Relaxed structures from a DFT study of an ordered monolayer of the thiol C18H38S (R-SH → RS* + ½ H2, R = octadecyl) on bare WC(0001), ending in W

They can include metastable forms, forms that only their symmetry keeps from distorting, and reference structures, such as a clean host or a free molecule. Many lattices were held, and may come from another functional. Learned potentials proposed many of the starting structures, and made any amorphous part.

A slab (51 C, 74 H, 2 S and 20 W atoms), relaxed in rev-vdW-DF2 with the first 15 atoms held:
147
Lattice="-5.0353 -5.8142 0 2.5176 -4.3607 0 0 0 54" pbc="T T F"
W -2.518 -7.268 1
W 0 -5.814 1
W -2.518 -4.361 1
W 0 -2.907 1
W 0 0 1
C -0.839 -7.268 2.416
C -3.357 -5.814 2.416
C -0.839 -4.361 2.416
C 1.678 -2.907 2.416
C -0.839 -1.454 2.416
W -2.518 -7.268 3.833
W 0 -5.814 3.833
W -2.518 -4.361 3.833
W 0 -2.907 3.833
W 0 0 3.833
C -3.355 -8.719 5.257
C -0.836 -7.27 5.259
C -3.353 -5.815 5.263
C -0.844 -4.36 5.259
C -0.84 -1.452 5.252
W -2.517 -7.266 6.687
W -5.034 -5.813 6.678
W -0.004 -5.819 6.68
W -2.518 -4.36 6.699
W 0.001 -2.907 6.673
C -0.832 -7.269 8.144
C -3.352 -5.824 8.145
C -0.842 -4.357 8.123
C 1.678 -2.908 8.118
C -0.851 -1.451 8.082
W -2.526 -7.301 9.505
W 0.022 -5.79 9.486
W -0.003 -2.866 9.471
W 0.006 -0.042 9.49
W -2.547 -4.358 9.585
S -0.701 -4.322 11.223
S -1.859 -8.787 11.347
C -0.551 -4.163 13.053
H -0.526 -2.013 13.091
C -1.708 -8.952 13.226
H 0.53 -4.278 13.237
H -2.133 -2.714 13.261
H -4.717 -5.551 13.457
H -1.073 -5.025 13.498
H -3.156 -4.687 13.458
H -1.9 -6.842 13.583
C -1.08 -2.842 13.571
H -3.421 -7.718 13.67
C -2.354 -7.779 13.951
C -0.953 -2.808 15.092
H 1.47 -5.026 15.397
H 0.112 -2.897 15.376
C -2.213 -7.867 15.481
H -0.096 -5.838 15.456
H -1.443 -3.71 15.511
H -1.143 -7.953 15.747
H -2.682 -8.803 15.84
C 0.962 -5.941 15.758
H -3.891 -6.573 15.94
H -2.338 -5.742 15.894
C -2.828 -6.677 16.229
C 1.048 -6.021 17.277
H -1.957 -2.597 17.614
H -0.412 -1.753 17.586
H -0.643 -4.735 17.663
H 0.911 -3.902 17.681
C -2.726 -6.784 17.756
H -1.664 -6.884 18.049
C 0.408 -4.84 17.99
H -3.212 -7.723 18.088
H -4.407 -5.49 18.193
H -2.849 -4.666 18.204
C -3.353 -5.605 18.508
C 0.459 -4.972 19.507
H -0.041 -5.914 19.807
H 1.51 -5.079 19.834
H -1.236 -3.693 19.908
H 0.318 -2.861 19.942
C -3.294 -5.74 20.034
C -0.186 -3.802 20.238
H -3.794 -6.681 20.336
H -2.241 -5.851 20.354
H -2.469 -8.819 20.463
H -0.916 -7.987 20.493
C -3.935 -4.57 20.786
C -0.138 -3.951 21.754
H -0.642 -4.893 22.045
H 0.913 -4.065 22.08
H -1.826 -2.666 22.171
H -0.268 -1.842 22.205
C -3.885 -4.714 22.311
C -0.776 -2.783 22.496
H -4.39 -5.655 22.606
H -2.835 -4.83 22.636
H -3.058 -7.789 22.742
H -1.501 -6.963 22.777
C -2.006 -7.906 23.066
C -0.723 -2.941 24.012
H -1.23 -3.884 24.299
H 0.329 -3.062 24.333
H 0.113 -6.014 24.444
H 1.674 -5.196 24.477
C -1.957 -8.058 24.589
C -1.354 -1.776 24.765
H -2.464 -8.999 24.88
H -0.906 -8.178 24.913
H -3.644 -6.772 25.029
H -2.085 -5.948 25.064
C -2.591 -6.892 25.349
C -1.298 -1.941 26.281
H -1.806 -2.883 26.565
H -0.246 -2.064 26.6
H -0.46 -5.013 26.717
H 1.102 -4.197 26.754
C -2.537 -7.052 26.871
C 0.59 -5.138 27.039
H -3.045 -7.994 27.158
H -1.485 -7.176 27.191
H -4.218 -5.763 27.318
H -2.656 -4.945 27.359
C -3.166 -5.889 27.638
C 0.644 -5.306 28.555
H 0.138 -6.25 28.836
H -0.821 -1.067 28.875
H -1.039 -4.02 28.993
H 0.522 -3.202 29.034
C -3.112 -6.062 29.157
C 0.012 -4.144 29.316
H -3.621 -7.006 29.434
H -2.061 -6.191 29.475
H -2.276 -9.138 29.618
H -3.232 -3.96 29.665
C -3.741 -4.907 29.935
C 0.062 -4.313 30.834
H -0.449 -5.254 31.11
H 1.112 -4.439 31.152
H -1.626 -3.014 31.299
H -0.055 -2.198 31.338
C -3.686 -5.095 31.452
C -0.57 -3.142 31.581
H -4.195 -6.04 31.718
H -2.636 -5.226 31.767
H -2.859 -8.175 31.962
H -1.29 -7.35 32.017
C -1.8 -8.304 32.231
H -0.525 -3.277 32.673
H -1.747 -8.473 33.318

A slab (51 C, 74 H, 2 S and 20 W atoms), relaxed in rev-vdW-DF2 with the first 15 atoms held:
147
Lattice="-5.0353 -5.8142 0 2.5176 -4.3607 0 0 0 54" pbc="T T F"
W -2.518 -7.268 1
W 0 -5.814 1
W -2.518 -4.361 1
W 0 -2.907 1
W 0 0 1
C -0.839 -7.268 2.416
C -3.357 -5.814 2.416
C -0.839 -4.361 2.416
C 1.678 -2.907 2.416
C -0.839 -1.454 2.416
W -2.518 -7.268 3.833
W 0 -5.814 3.833
W -2.518 -4.361 3.833
W 0 -2.907 3.833
W 0 0 3.833
C -3.354 -8.722 5.262
C -0.843 -7.267 5.26
C -3.353 -5.815 5.26
C -0.84 -4.36 5.253
C -0.838 -1.451 5.257
W -2.517 -10.171 6.684
W -2.515 -7.265 6.698
W 0.001 -5.816 6.676
W -2.521 -4.365 6.683
W 0 -2.907 6.677
C -3.349 -8.723 8.131
C -0.839 -7.263 8.13
C -3.346 -5.811 8.146
C -0.857 -4.371 8.087
C -0.845 -1.452 8.119
W -0.009 -5.771 9.493
W -2.496 -4.337 9.502
W 0.011 -2.949 9.473
W -0.012 -0.025 9.491
W -2.526 -7.273 9.577
S -0.707 -7.231 11.283
S 0.675 -1.495 11.276
H 0.311 -3.893 13.035
C 0.349 -1.741 13.063
H -0.747 -1.638 13.147
C -0.989 -7.141 13.172
H -3.13 -9.022 13.346
H -2.075 -7.041 13.305
H -3.378 -4.905 13.448
H -0.505 -6.198 13.472
H -4.222 -6.717 13.61
C 0.832 -3.082 13.579
H -1.848 -4.065 13.666
C -2.929 -3.993 13.883
C 0.601 -3.159 15.087
H 0.669 -5.311 15.345
H -0.48 -3.075 15.304
C -3.161 -3.958 15.405
H 2.233 -4.51 15.503
H -1.727 -8.241 15.61
H 1.064 -2.273 15.564
H -0.199 -7.392 15.818
H -3.055 -6.093 15.777
C 1.161 -4.407 15.753
H -1.508 -5.262 15.918
C -2.584 -5.165 16.155
C 1.001 -4.363 17.267
H -0.069 -4.272 17.53
H -1.406 -2.132 17.627
C -2.763 -5.088 17.678
H 1.477 -3.438 17.651
H 0.15 -1.307 17.69
H -3.838 -4.994 17.92
C -0.913 -1.204 17.978
H -2.661 -7.214 18.098
H -2.295 -4.156 18.05
H -1.103 -6.392 18.165
C -2.17 -6.28 18.437
C 1.496 -5.466 19.494
H 0.434 -5.363 19.786
H 1.987 -4.532 19.833
H -0.907 -3.225 19.9
H 0.653 -2.404 19.912
C -2.292 -6.169 19.962
H -3.357 -6.064 20.242
C -0.403 -2.292 20.221
H -1.805 -5.233 20.298
H -2.178 -8.288 20.409
H -0.619 -7.466 20.423
C -1.678 -7.35 20.722
C -0.48 -2.165 21.737
H -1.536 -2.055 22.048
H 0.02 -1.227 22.05
H 1.201 -3.459 22.148
C -1.761 -7.219 22.247
H -0.36 -4.278 22.171
C 0.149 -3.342 22.472
H -2.818 -7.11 22.553
H -1.265 -6.278 22.559
H -4.15 -4.972 22.707
H -2.593 -4.145 22.686
C -1.129 -8.391 23.003
C 0.096 -3.197 23.989
H -0.955 -3.081 24.313
H 0.603 -2.257 24.283
H 0.22 -5.307 24.438
H 1.781 -4.488 24.398
C -1.186 -8.246 24.527
C 0.732 -4.368 24.729
H -2.237 -8.131 24.849
H -0.681 -7.306 24.824
H -3.575 -5.997 24.996
H -2.016 -5.175 24.955
C -3.066 -5.055 25.282
C 0.69 -4.213 26.246
H 1.2 -3.271 26.531
H -0.359 -4.093 26.576
H 0.813 -6.32 26.711
H -0.143 -1.144 26.656
C -3.109 -4.9 26.804
C 1.328 -5.38 26.992
H -1.641 -9.141 27.134
H -2.601 -3.959 27.09
H -1.421 -6.188 27.232
H -2.98 -7.008 27.287
C -2.469 -6.065 27.563
C 1.293 -5.214 28.508
H 0.245 -5.09 28.841
H 1.805 -4.272 28.784
H 0.46 -2.143 28.928
H -1.102 -2.958 28.985
C -2.508 -5.894 29.083
C -0.587 -2.017 29.262
H -3.555 -5.764 29.412
H -1.994 -4.953 29.357
H -0.826 -7.184 29.528
H -2.388 -7.997 29.585
C -1.875 -7.053 29.854
C -0.621 -1.847 30.78
H -0.106 -0.907 31.05
H 0.851 -6.081 31.11
H 1.071 -3.146 31.225
H -0.5 -3.961 31.288
C -1.918 -6.868 31.372
C 0.019 -3.017 31.521
H -1.406 -5.925 31.637
H -2.966 -6.736 31.694
H -1.796 -8.975 31.929
H -2.744 -3.791 31.867
C -1.284 -8.023 32.143
H -0.01 -2.88 32.614
H -1.33 -7.858 33.23

A slab (51 C, 74 H, 2 S and 20 W atoms), relaxed in rev-vdW-DF2 with the first 15 atoms held:
147
Lattice="-5.0353 -5.8142 0 2.5176 -4.3607 0 0 0 54" pbc="T T F"
W -2.518 -7.268 1
W 0 -5.814 1
W -2.518 -4.361 1
W 0 -2.907 1
W 0 0 1
C -0.839 -7.268 2.416
C -3.357 -5.814 2.416
C -0.839 -4.361 2.416
C 1.678 -2.907 2.416
C -0.839 -1.454 2.416
W -2.518 -7.268 3.833
W 0 -5.814 3.833
W -2.518 -4.361 3.833
W 0 -2.907 3.833
W 0 0 3.833
C -0.839 -7.267 5.255
C -3.359 -5.813 5.258
C -0.837 -4.356 5.26
C 1.68 -2.91 5.261
C -0.841 -1.457 5.259
W -2.519 -7.267 6.678
W 0.004 -5.812 6.684
W -2.517 -4.362 6.678
W 2.515 -4.361 6.683
W -0.003 -2.908 6.694
C -0.823 -7.255 8.091
C -3.357 -5.816 8.119
C -0.836 -4.351 8.139
C 1.682 -2.917 8.127
C -0.85 -1.462 8.14
W -2.486 -7.309 9.48
W -5.014 -5.833 9.496
W -0.017 -5.822 9.502
W -2.569 -4.327 9.49
W 0.016 -2.895 9.553
S -4.026 -7.103 11.345
S -0.973 -4.412 11.258
H -3.62 -5.383 12.942
H -1.041 -2.644 12.875
C -0.974 -3.735 13.007
H -1.549 -6.764 13.136
C -3.687 -6.476 13.079
H 1.155 -3.83 13.226
H -1.907 -4.107 13.46
H -2.476 -8.148 13.726
C -2.436 -7.045 13.734
H 0.442 -0.888 13.663
H 0.302 -5.281 13.78
C 0.256 -4.175 13.77
C -2.319 -6.543 15.181
H -2.298 -5.437 15.182
C 0.252 -3.647 15.206
H 0.248 -2.541 15.191
H -0.175 -6.761 15.445
H -2.657 -9.648 15.555
H -3.238 -6.821 15.733
H -0.691 -3.944 15.703
H -1.113 -8.168 15.959
C -1.108 -7.062 15.96
H 1.439 -5.246 16.049
C 1.433 -4.139 16.04
C -1.09 -6.556 17.405
H -1.083 -5.449 17.401
C 1.412 -3.624 17.478
H 1.413 -2.517 17.471
H -4.018 -5.294 17.828
H -1.48 -2.413 17.758
H -2.036 -6.845 17.901
H 0.462 -3.921 17.961
C 0.086 -7.06 18.244
C -2.451 -9.941 18.317
H -2.441 -3.806 18.263
H 0.057 -0.873 18.333
H -2.451 -8.309 19.734
C 0.066 -6.531 19.681
H 0.08 -5.424 19.66
C -2.466 -9.416 19.751
H -2.863 -5.295 20.112
H -0.333 -2.402 20.066
H -0.892 -6.808 20.16
H 1.615 -3.881 20.235
C -1.294 -2.672 20.546
H -3.844 -6.669 20.631
C -3.82 -5.563 20.6
H -1.313 -3.778 20.58
H 1.223 -5.377 21.939
H -1.293 -8.271 21.993
C -3.837 -5.016 22.026
C -1.32 -2.122 21.974
H -1.723 -5.266 22.413
H 0.793 -2.367 22.374
H -2.281 -9.638 22.507
H 0.234 -6.745 22.45
H -2.717 -6.629 22.935
C -2.687 -5.524 22.894
H -0.201 -3.73 22.896
C -0.172 -2.624 22.851
H -0.17 -0.955 24.228
C -2.714 -4.963 24.315
H -2.685 -3.857 24.271
C -0.202 -2.061 24.273
H -3.127 -8.127 24.682
H -0.604 -5.215 24.719
H -1.169 -2.313 24.749
H -3.681 -5.218 24.79
H -1.605 -6.571 25.244
C -1.572 -5.466 25.195
H 0.907 -3.669 25.206
C 0.94 -2.564 25.157
H -4.096 -6.705 26.528
C -1.607 -4.895 26.612
H -1.578 -3.79 26.56
C 0.909 -1.996 26.577
H -2.016 -8.052 26.991
H 0.502 -5.135 27.032
H -2.575 -5.148 27.084
H -0.058 -2.248 27.052
C -2.984 -8.308 27.463
C -0.467 -5.39 27.501
H 2.023 -3.599 27.512
H -0.495 -6.496 27.553
H -3.008 -6.631 28.827
C -3.026 -7.736 28.88
C -0.516 -4.817 28.917
H -0.499 -3.711 28.863
H -0.916 -7.948 29.307
H 1.593 -5.029 29.348
H -1.484 -5.079 29.385
H 1.042 -2.183 29.351
H -1.894 -9.321 29.829
C -1.883 -8.216 29.774
C 0.626 -5.295 29.814
H 0.613 -6.4 29.87
H -1.945 -6.533 31.121
C -1.938 -7.636 31.189
C 0.569 -4.712 31.227
H 0.56 -3.609 31.157
H -2.327 -3.478 31.615
H 0.18 -0.559 31.649
H -2.897 -7.915 31.662
H -0.39 -4.991 31.701
C -0.779 -8.088 32.075
C 1.729 -5.161 32.115
H -3.315 -4.817 32.233
H -0.813 -1.889 32.282
H -0.813 -7.608 33.066
H 1.699 -4.672 33.101

A slab (27 C, 37 H, 1 S and 12 W atoms), relaxed in rev-vdW-DF2 with the first 9 atoms held:
77
Lattice="-2.5176 -4.3607 0 2.5176 -4.3607 0 0 0 54" pbc="T T F"
W 0 -5.814 1
W 0 -2.907 1
W 0 0 1
C -0.839 -4.361 2.416
C 1.678 -2.907 2.416
C -0.839 -1.454 2.416
W 0 -5.814 3.833
W 0 -2.907 3.833
W 0 0 3.833
C 1.678 -5.813 5.263
C -0.839 -4.362 5.258
C 1.677 -2.908 5.258
W -0.002 -5.814 6.682
W -2.517 -4.359 6.683
W 0.001 -2.908 6.681
C 1.679 -5.812 8.137
C -0.831 -4.357 8.12
C 1.672 -2.906 8.12
W -0.022 -5.815 9.497
W -2.508 -4.346 9.491
W 0.012 -2.929 9.501
S 1.66 -5.807 11.244
H -1.515 -4.284 12.886
C 1.623 -5.283 13.038
H 0.976 -4.39 13.015
H 1.114 -6.092 13.588
H -1.42 -5.899 13.605
C -2.029 -4.974 13.583
H -0.207 -7.788 14.923
H -0.191 -3.364 14.912
C -2.117 -4.352 14.981
C -0.76 -4.019 15.6
H -0.16 -4.945 15.7
H -0.153 -0.67 15.659
H 1.034 -6.772 16.851
H 1.044 -2.355 16.912
C -0.884 -3.337 16.963
H -1.463 -3.986 17.649
C 0.458 -2.991 17.604
H 1.053 -3.916 17.737
H -0.276 -1.353 18.813
H -0.269 -5.662 18.91
C 0.317 -2.28 18.949
C -0.864 -6.291 19.601
H -0.273 -2.912 19.64
H -0.274 -7.218 19.746
H -1.604 -4.645 20.795
C -1.015 -5.572 20.941
H 0.919 -4.601 20.908
C 0.319 -5.224 21.599
H 0.905 -1.839 21.63
H 0.905 -6.152 21.751
H -0.423 -3.571 22.784
H -0.419 -7.884 22.897
C 0.167 -4.497 22.935
H -0.43 -5.122 23.627
C 1.5 -4.146 23.59
H 2.088 -5.073 23.743
H 0.759 -2.492 24.774
H 0.761 -6.8 24.902
C 1.348 -3.419 24.925
C 0.161 -7.429 25.587
H 0.748 -4.043 25.616
H -1.767 -3.995 25.737
H -0.589 -5.783 26.775
C -0.004 -6.712 26.927
H -0.592 -1.368 26.939
H -0.613 -7.341 27.604
C 1.32 -6.37 27.608
H -0.608 -2.937 27.748
H 0.567 -4.742 28.814
C 1.147 -5.674 28.958
H -1.939 -4.696 29.008
H 0.532 -6.312 29.62
C -0.043 -0.991 29.641
H 0.537 -1.91 29.831
H -0.193 -0.483 30.606

A slab (27 C, 37 H, 1 S and 12 W atoms), relaxed in rev-vdW-DF2 with the first 9 atoms held:
77
Lattice="-2.5176 -4.3607 0 2.5176 -4.3607 0 0 0 54" pbc="T T F"
W 0 -5.814 1
W 0 -2.907 1
W 0 0 1
C -0.839 -4.361 2.416
C 1.678 -2.907 2.416
C -0.839 -1.454 2.416
W 0 -5.814 3.833
W 0 -2.907 3.833
W 0 0 3.833
C -0.84 -4.359 5.267
C 1.677 -2.906 5.267
C -0.839 -1.454 5.272
W -0.001 -5.814 6.686
W -2.517 -4.36 6.687
W -0.001 -2.906 6.687
C -0.829 -4.358 8.122
C 1.672 -2.915 8.122
C -0.837 -1.454 8.16
W -0.045 -5.83 9.501
W -2.481 -4.328 9.504
W 0.009 -2.922 9.503
S 1.541 -5.581 11.308
H 0.414 -3.327 11.849
C -0.14 -2.545 12.409
H -0.927 -5.682 12.689
H -0.99 -3.026 12.919
C 0.797 -1.77 13.316
H 0.245 -0.924 13.768
H 1.967 -3.459 14.012
C 1.433 -2.591 14.44
H 0.695 -5.739 14.576
H 0.648 -3.003 15.102
C -0.118 -6.082 15.244
H -0.647 -5.16 15.558
H -1.518 -3.319 16.199
C 0.484 -6.742 16.483
H -0.232 -1.185 16.51
H -0.325 -7.04 17.177
C 1.463 -5.814 17.202
H 0.949 -4.859 17.433
H 0.047 -2.982 18.273
H -1.189 -5.18 18.468
C -0.468 -2.025 18.49
H -1.287 -2.279 19.19
C 0.506 -1.063 19.168
H -0.011 -0.102 19.363
H -0.911 -6.914 20.29
H 0.367 -4.742 20.427
C -1.427 -5.951 20.477
C -0.455 -4.972 21.133
H 0.269 -1.823 21.181
H -0.973 -4.009 21.309
H 0.645 -6.444 22.277
C 0.13 -5.478 22.449
H 1.929 -4.276 22.394
C 1.102 -4.494 23.097
H -0.692 -5.701 23.156
H 0.588 -3.527 23.263
H -0.327 -1.601 24.256
C 1.676 -4.994 24.421
H -1.554 -3.798 24.386
C 0.126 -8.373 25.078
H 0.846 -5.214 25.12
H -0.387 -7.404 25.236
H -1.322 -5.484 26.249
C -1.838 -4.517 26.409
H -0.03 -3.325 26.415
C -0.882 -3.54 27.089
H -0.163 -0.379 27.092
H -1.394 -2.569 27.24
H 0.165 -5.011 28.275
C -0.354 -4.046 28.432
H 1.463 -2.839 28.485
H -1.209 -4.269 29.096
C 0.589 -3.061 29.118
H 0.081 -2.103 29.321
H 0.959 -3.454 30.078

A slab (27 C, 37 H, 1 S and 12 W atoms), relaxed in rev-vdW-DF2 with the first 9 atoms held:
77
Lattice="-2.5176 -4.3607 0 2.5176 -4.3607 0 0 0 54" pbc="T T F"
W 0 -5.814 1
W 0 -2.907 1
W 0 0 1
C -0.839 -4.361 2.416
C 1.678 -2.907 2.416
C -0.839 -1.454 2.416
W 0 -5.814 3.833
W 0 -2.907 3.833
W 0 0 3.833
C -0.839 -4.362 5.264
C 1.678 -2.906 5.265
C -0.839 -1.453 5.265
W 0.004 -5.814 6.685
W 2.516 -4.359 6.686
W -0.002 -2.909 6.686
C -0.838 -7.257 8.121
C -0.834 -4.373 8.118
C -0.835 -1.452 8.146
W -0.017 -5.814 9.51
W -2.496 -4.347 9.501
W 0.022 -2.918 9.503
S 0.501 -1.455 11.407
H 0.551 -6.065 11.592
C -0.348 -5.959 12.265
H -0.423 -6.954 12.737
H 0.44 -4.023 12.754
C -0.081 -4.848 13.272
H -1.036 -4.429 13.642
H 1.497 -6.095 14.091
C 0.744 -5.368 14.459
H -0.287 -8.176 14.584
H 0.078 -5.93 15.14
C 1.472 -4.278 15.241
H 0.769 -3.465 15.51
H 0.221 -1.354 16.242
C 2.151 -4.811 16.503
H -1.163 -3.508 16.476
H 1.379 -5.151 17.22
C -1.961 -3.804 17.183
H -0.005 -7.235 17.407
H -0.797 -5.281 18.249
H 0.439 -3.095 18.409
C -1.331 -4.336 18.468
C -0.365 -3.354 19.124
H -2.13 -4.603 19.187
H -0.895 -2.403 19.335
H 0.782 -4.834 20.208
H -0.492 -7.004 20.355
C 0.253 -3.882 20.416
H -0.552 -4.139 21.132
C 1.22 -2.9 21.07
H 0.691 -1.948 21.276
H 2.364 -4.376 22.161
H 1.096 -6.55 22.301
C 1.837 -3.423 22.365
C 0.288 -6.8 23.015
H 1.032 -3.676 23.081
H -0.24 -5.846 23.213
H -1.095 -3.913 24.12
C -1.62 -2.957 24.315
H 0.165 -1.735 24.257
H 0.088 -7.562 25.029
C -0.652 -1.972 24.965
H 1.342 -5.374 25.148
H 0.463 -3.442 26.094
H -0.785 -5.635 26.245
C -0.061 -2.484 26.277
C -1.618 -5.861 26.939
H -0.883 -2.723 26.978
H -2.137 -4.897 27.104
H -0.532 -7.324 28.099
C -1.052 -6.362 28.267
H 0.748 -5.131 28.258
C -0.098 -5.367 28.924
H 0.63 -2.227 28.955
H -0.613 -4.418 29.149
H 0.315 -5.757 29.867

A slab (57 C, 74 H, 2 S and 28 W atoms), relaxed in rev-vdW-DF2 with the first 21 atoms held:
161
Lattice="-7.5529 -7.2678 0 2.5176 -4.3607 0 0 0 54" pbc="T T F"
W -5.035 -8.721 1
W -2.518 -7.268 1
W -5.035 -5.814 1
W 0 -5.814 1
W -2.518 -4.361 1
W 0 -2.907 1
W 0 0 1
C -3.357 -8.721 2.416
C -5.874 -7.268 2.416
C -0.839 -7.268 2.416
C -3.357 -5.814 2.416
C -0.839 -4.361 2.416
C 1.678 -2.907 2.416
C -0.839 -1.454 2.416
W -5.035 -8.721 3.833
W -2.518 -7.268 3.833
W -5.035 -5.814 3.833
W 0 -5.814 3.833
W -2.518 -4.361 3.833
W 0 -2.907 3.833
W 0 0 3.833
C -3.359 -8.72 5.26
C -5.873 -7.267 5.265
C -0.84 -7.269 5.265
C -3.358 -5.816 5.261
C -0.839 -4.362 5.26
C 1.679 -2.908 5.26
C -0.84 -1.453 5.26
W -5.035 -8.721 6.687
W -2.519 -7.268 6.687
W -5.035 -5.812 6.688
W 0 -5.816 6.686
W -2.516 -4.363 6.685
W 0.002 -2.906 6.681
W -0.001 0 6.684
C -5.872 -10.172 8.123
C -3.362 -8.707 8.128
C -5.876 -7.268 8.142
C -0.836 -7.269 8.144
C -3.353 -5.816 8.122
C -0.843 -4.35 8.116
C -0.83 -1.458 8.116
W -5.031 -8.731 9.511
W -2.538 -7.262 9.51
W -5.03 -5.797 9.489
W 0.03 -5.78 9.494
W -2.499 -4.38 9.506
W 2.466 -4.368 9.512
W 0.005 -2.928 9.47
S -5.874 -7.256 11.233
S -0.791 -7.315 11.267
H -0.007 -4.752 12.502
H -3.026 -9.231 12.653
H -1.447 -2.688 12.71
C -2.514 -2.498 12.912
H -4.467 -7.224 13.124
C -5.539 -6.984 13.05
C -0.242 -5.429 13.347
C -3.308 -9.915 13.48
H -4.393 -9.778 13.644
H -6.126 -7.741 13.597
H -1.314 -5.28 13.584
H -2.89 -3.239 13.637
H 0.643 -2.94 14.2
H -0.821 -0.863 14.265
H -2.564 -7.415 14.383
H -3.951 -5.328 14.517
C 0.638 -5.073 14.549
C -5.028 -5.188 14.736
C 0.454 -3.638 15.04
C -2.74 -8.118 15.222
H -0.601 -3.479 15.338
H 0.444 -5.773 15.385
H -3.801 -7.988 15.509
H -5.261 -5.894 15.557
H -5.125 -10.689 15.897
H -6.215 -8.414 15.95
H -1.894 -5.596 16.071
H -3.298 -3.505 16.104
C 1.374 -3.295 16.212
C -1.841 -7.736 16.398
C -6.375 -9.152 16.762
C -2.051 -6.309 16.904
H 1.215 -4.027 17.027
H 0.124 -1.755 17.079
H -2.005 -8.447 17.232
H -3.106 -6.181 17.216
H -4.395 -8.951 17.613
H -5.5 -6.679 17.683
H -0.073 -6.073 17.751
H -1.171 -3.799 17.765
C -5.448 -8.827 17.932
C -1.128 -5.943 18.066
C -5.644 -7.421 18.494
C -1.327 -4.522 18.59
H -5.604 -9.569 18.739
H -6.694 -7.299 18.825
H -1.281 -6.662 18.895
H -2.379 -4.392 18.91
H -3.654 -7.214 19.32
H -4.753 -4.944 19.39
H 0.657 -4.304 19.432
H -0.443 -2.027 19.475
C -4.703 -7.09 19.652
C -0.396 -4.174 19.753
C -4.895 -5.68 20.206
C -0.59 -2.758 20.294
H -3.427 -9.916 20.541
H -4.848 -7.828 20.465
H -0.549 -4.902 20.574
H -1.64 -2.632 20.624
H -2.903 -5.47 21.023
H -1.482 -7.559 21.096
H 1.4 -2.547 21.121
H -7.248 -7.539 21.191
C -3.95 -5.346 21.359
C 0.35 -2.42 21.451
C -1.623 -8.296 21.912
C 0.161 -1.008 22.005
H -2.671 -8.17 22.249
H -4.092 -6.082 22.175
H 0.205 -3.155 22.268
H -0.887 -0.883 22.34
H -2.146 -3.727 22.724
H -5.398 -8.077 22.824
H -0.726 -5.816 22.81
H -3.968 -10.16 22.922
C -3.193 -3.604 23.064
C -6.446 -7.95 23.16
C -0.863 -6.556 23.624
C -6.629 -6.544 23.728
H -3.332 -4.342 23.877
H -6.589 -8.693 23.97
H -1.91 -6.432 23.964
H -5.158 -10.78 24.069
H -1.384 -1.989 24.429
H -4.632 -6.361 24.54
H 0.049 -4.078 24.534
H -3.199 -8.441 24.657
C 0.089 -6.229 24.774
C -5.678 -6.232 24.884
C -0.096 -4.823 25.342
C -3.335 -9.189 25.461
H -2.565 -2.61 25.583
H -5.82 -6.979 25.689
H -1.143 -4.696 25.681
H -4.377 -9.067 25.814
H 1.896 -4.646 26.16
H -3.85 -4.632 26.252
H 0.834 -2.341 26.268
H -2.447 -6.707 26.418
C 0.852 -4.509 26.499
C -2.374 -8.879 26.609
C 0.673 -3.098 27.054
C -2.571 -7.482 27.193
H 0.697 -5.25 27.305
H -5.021 -5.275 27.405
H -0.348 -2.952 27.444
H -3.586 -7.369 27.609
H 1.379 -2.888 27.873
H -1.852 -7.269 27.999
